compound, system, method, remark, result
Nb(CH₃)₃Cl₂ + Si₂H₆ → Nb(SiH₃)(CH₃)₃Cl + SiH₃Cl silylation transition state in the gas phase, on the singlet potential energy surface, ωB97X-D3(BJ), -, Si-Cl distance (forming bond) 2.26 angstrom; Si–Cl Mayer bond order (forming bond) 0.72
4H-carborundum, "B_Si–F_C pair, 4H polytype, charge 0, on the C site with 4 Si at 1.89 Å and the Si site with 4 C at 1.89 to 1.90 Å, atom: F with 1 Si at 1.64 Å, part of the defect", r2SCAN ΔSCF, "such values missed their lab check, which had only other elements", F 1s BE shift referenced to the fluorine-on-carbon defect with charge +1 -1.75 eV; F 1s initial-state CLS vs. F_C (q = +1) -1.78 eV; core-hole screening contribution to the F 1s binding-energy shift with respect to substitutional F_C with charge +1 0.03 eV
amorphous In-Ga-Zn oxide (In:Ga:Zn = 1:3:2), "Zn atom (bonded to 5 O; 3.87 Å from the defect) at an O vacancy holding one H (charge -1; as H on metal; the missing O was bonded to 2 In and 1 Ga; nearest metals Ga at 1.8 Å, In at 1.8 Å, In at 2.0 Å, Ga at 3.2 Å and Ga at 3.2 Å)", DFT-r2SCAN, "such values missed their lab check; a learned potential made the glass; it may ionize in a larger cell; metals trap two of the electrons, and in HSE06 such forms are almost never as stable as charge +1", ⁶⁷Zn quadrupolar coupling constant C_Q -15.3 MHz; quadrupole asymmetry parameter η 0.26
gas-phase reaction [BMe3]2 → 2 BMe3, -, ωB97M(2)//PBE0-D3(BJ), not checked against measurements; the dimer is a loose pair, heat of dissociation at 298 K 5.6 kJ/mol